First-principles data

reaction of adsorbed cyclo[CCCH$_{2}$CHCHCCH$_{2}$CH] with adsorbed O to adsorbed cyclo[CCCH$_{2}$CHCHCCHCH] and OH on Rh(111) by harmonic transition-state theory on optB88-vdW//rev-vdW-DF2 (remark: the same calculation in rev-vdW-DF2 missed its lab check on barriers) -> common logarithm of the rate constant of the forward reaction in s⁻¹ per site, at 200 °C and unit coverages 1.8, common logarithm of the rate constant of the forward reaction in s⁻¹ per site, at 300 °C and unit coverages 3.8, common logarithm of the rate constant of the forward reaction in s⁻¹ per site, at 400 °C and unit coverages 5.3, log10 k$_{b}$ (s⁻¹ per site, unit coverages) at 300 °C 3.5
lone Sb adatom on free-standing Cairo-pentagonal monolayer PdSe$_{2}$ by rev-vdW-DF2 -> stable charge state at midgap Fermi level 0.00 e
CH$_{4}$ adsorbate on a hydroxylated monoclinic ZrO$_{2}$($\bar{1}$11) surface with a bridging OH coverage of 4.5 per nm², adsorbed as the whole molecule, 0.75 per square nanometre by RPBE-D3//r2SCAN+rVV10 (remark: not checked against measurements) -> adsorption energy E$_{ads}$ (negative = exothermic) -0.24 eV
zinc(II) oxide, Si$_\text{Zn}$-Va$_\text{Zn}$ complex, charge +2, spin 1, about Cs symmetry, nucleus: O with 4 Zn at 1.95 to 1.98 Å, 3.03 Å from the atom with the most spin, mean of 2 alike by hybrid DFT (HSE06) -> site-projected net spin of p character (PAW sphere) 0.028 electrons